Calculated properties

Compound & Symmetry & System & Functional & Remark & Result \\
\hline
gas-phase reaction Zr(N(CH3)2)4 + Si(NH2)4 → Zr(NHSi(NH2)3)(N(CH3)2)3 + HN(CH3)2 & - & second reactant: a molecular model of an amino group; surface modeled: silicon nitride & ωB97X-D3(BJ) & another of the model's groups binds in the highest saddle, which may lie too low & activation entropy at 298 K and 1 bar relative to the separated reactants on the singlet surface -215.5 J/(mol K); ZPVE term in the enthalpy barrier for the singlet channel with respect to infinitely separated reactants 1.0 kJ mol⁻¹ \\
amorphous Al$_2$O$_3$ with 7.2 OH/nm² & - & pyridine adsorbed, 1.11 nm² surface unit cell & transition-state theory on r2SCAN+rVV10 & not checked against measurements; includes a surface proton's move; one patch of a glass that a learned potential made; the slab has a lower form & Arrhenius desorption activation energy of the intact molecule at 250 °C 1.33 eV; log10(A$_{des}$ / s⁻¹) for molecular desorption at 250 °C 17.1; log10 k$_{des}$ (k$_{des}$ in s⁻¹) for desorption of the intact molecule at 150 °C 1.3; log10 k$_{des}$ (k$_{des}$ in s⁻¹) for desorption of the intact molecule at 250 °C 4.3; log10 k$_{des}$ (k$_{des}$ in s⁻¹) for desorption of the intact molecule at 350 °C 6.3; log10 k$_{des}$ (k$_{des}$ in s⁻¹) for desorption of the intact molecule at 450 °C 7.8 \\
a-Si$_2$N$_2$O & - & reaction Si-O + NH3 → Si-NH2 + H-O of one molecule with one Si-O bond, for one 1.63 Å Si–O bond selected for low transition-state energy, attacked Si coordinated by 3 O and 1 N, leaving O by 2 Si, Si–O–Si angle 122° & PBE0-D3(BJ) on r2SCAN+rVV10 geometries & barely checked against measurements; a learned potential made the glass; probably about 0.2 eV too low, to judge by coupled cluster on molecules; the attacked bond doesn't fully break & transition-state energy relative to the gas-phase molecule and pristine glass 0.39 eV; activation energy relative to the molecule's lowest-energy state next to the bond 1.43 eV \\
amorphous InGaZnO$_4$ generated with a cooling rate of 270 K/ps & - & Ga atom (bonded to 4 O; 3.58 Å from the defect) at an O vacancy (charge 0; the missing O was bonded to 1 In, 1 Ga and 1 Zn; nearest metals Ga at 1.6 Å, In at 2.4 Å, Zn at 2.5 Å, Zn at 2.8 Å and In at 3.0 Å) & r2SCAN & such values missed their lab check; a learned potential made the glass; it may ionize in a larger cell & ⁷¹Ga quadrupole coupling C_Q (eQV_zz/h) 22.4 MHz; η$_Q$ 0.21 \\
RuAl & Pm-3m & randomly placed S atoms on Al sites, 6.1 per 100 lattice sites, or 12% of the Al sites & PBEsol & - & typical d$_{NN}$(S–S) 3.76 angstrom; typical distance d(S–Al) to the closest Al atom 2.92 angstrom; typical distance d(S–Ru) to the closest Ru atom 2.33 angstrom; typical d$_{NN}$(Al–Al) 2.88 angstrom; typical distance d(Al–Ru) to the closest Ru atom 2.54 angstrom; typical d$_{NN}$(Ru–Ru) 2.86 angstrom \\
intermediate in the aqueous cleavage of the Si-H bond of Si(GeH3)(SiH3)(OH)-H (a cluster model of SiGe) by HF & - & 3 further explicit waters, etchant at 1 mol/L, associative path; at this point: adduct & B3LYP-D4/C-PCM & - & Si–H(leaving group) distance 1.489 angstrom; new-bond length d(Si–F) 1.785 angstrom; angle θ between the newly formed bond and the bond to the leaving group (LG) 89 degrees \\
bare (111) face of copper & - & reaction Mo(NMe2)4 → Mo(NMe2)3* + NMe2* (Mo(NMe2)4 = tetrakis(dimethylamido)molybdenum), 0.88 nm² surface unit cell & optB88-vdW//r2SCAN+rVV10 & r2SCAN+rVV10 missed its lab check on barriers; crowded by its periodic images; the saddle may be that of another motion & E$_a$ from the adsorbed state 0.55 eV; transition-state level, with the zero of energy at the separated reactants -0.86 eV \\
Ti3SiC2 & P63/mmc & interstitial Co & optB86b-vdW on r2SCAN geometries & not checked against measurements & solution energy of Co relative to bulk Co 0.53 eV \\
bare (0001)-oriented Ru & - & band of the C-C stretch of CH bonded to two C and Ru (the 2nd highest in wavenumber of 4 such; one mode per cell) at the reacting site after the step aniline → NHPh* + H* (aniline dissociates at a bond to H), 1.0 nm² supercell & rev-vdW-DF2 & such values missed their lab check in r2SCAN+rVV10; the product may have lower forms & ω$_{harm}$ 1335 1/cm \\
β-Si3N4(0001) with 6.0 OH and 6.0 NH per nm² & - & reaction N-H* + HfI4 → N-HfI3* + HI, 1.50 nm² cell & optB88-vdW//r2SCAN+rVV10 & r2SCAN+rVV10 missed its lab check on barriers; other bonds change too; the saddle may be that of another motion; the slab has a lower form & transition-state level, with the zero of energy at the separated reactants 0.69 eV \\
TS2 of the aqueous Si(OH)$_3$-OSiH$_3$ + F⁻ reaction (Si–O cleavage, cluster model of SiO$_2$) & - & 4 further explicit waters, etchant at 1 mol/L, associative path; at this point: Si-O breaks & ωB97M-V/SMD//B3LYP-D4 & - & Wiberg bond index of the Si–O bond to the leaving group 0.20; IAO-derived charge of the silicon center 1.95 e; IAO charge q(O) of the leaving atom -1.05 e \\
gas-phase reaction CoCp(CO) + Si(OH)(OSiH3)3 → CoH(OSi(OSiH3)3)Cp(CO) & - & second reactant: a molecular model of a lone silanol; surface modeled: silica & PBE0-D3(BJ)//ωB97X-D3(BJ) & not checked against measurements & activation enthalpy ΔH‡ at 298 K for the singlet pathway from isolated reactants 85.6 kJ mol⁻¹ \\